Simulation summary

[r2SCAN with HSE06 band edges] magnesium orthotitanate [P4122], substitutional Al on the Ti site: lattice relaxation energy for electron capture by the 0 charge state = 1.41 eV